r2SCAN+rVV10//rev-vdW-DF2 run on SiHI2 adsorbed on Si-terminated NbSi2(10-12) precovered with 9.1 Cl per nm², 1.53 nm² cell (remark: the same calculation in rev-vdW-DF2 missed its lab check on clean surfaces; the surface itself rearranges; the layer rearranges into a higher form than its reference, and a lower one may exist; an adsorbed state may be short-lived; the layer has a lower arrangement that the search missed; the search may have missed a lower arrangement of the layer; may include a further rebuilding of the surface) finished: change in E_ads with respect to the pristine surface (positive = less strongly bound) = 1.16 eV
HSE06 ΔSCF run on amorphous SiO₂ on an amorphous InGaZnO₄ substrate, Zn atom (bonded to 4 O at 1.92 to 2.07 Å; 2.4 Å from the defect's centre; 6.1 Å into the amorphous InGaZnO4 from the other interface) at an O vacancy with added H (charge +3; 6.3 Å into the amorphous InGaZnO4 from the interface) in a stack (remark: atoms' shifts narrowly missed their lab check; one small model of the interface; includes a wider rearrangement of the stack; an unsure alignment; atoms move off their sites; the passivant doesn't stay bonded at the defect) finished: core-level shift (CLS) of Zn 2p from its mean binding energy inside the pristine (defect-free) amorphous InGaZnO₄ = 0.62 eV
LC-ωPBE-D3(BJ)/SMD//B3LYP-D4 with no outer waters run on the aqueous conversion of [Zr(HPO4)(OH)(H2O)4]⁺ (pentagonal bipyramidal, singlet, ligand bound by 2 phosphoryl O, protonated at phosphoryl O) to [Zr(H2PO4)(OH)2(H2O)4]⁺ (pentagonal bipyramidal, singlet, ligand bound by 1 phosphoryl O, protonated at phosphoryl O ×2), balanced by liquid water; ligand, in any protonation state: phosphate (remark: not checked against measurements) finished: standard-state Gibbs free energy change (25 °C) = 17.8 kJ mol⁻¹
RPBE run on Mg solute at the Σ13 (510)/[001] symmetrical tilt grain boundary of fcc Al, one solute atom per 1.22 nm² (remark: only its sign in r2SCAN was checked against measurements) finished: Δ(2γ_int) per solute atom in the Rice-Wang model, solute in the as-cleaved position (negative = embrittling) = 0.26 eV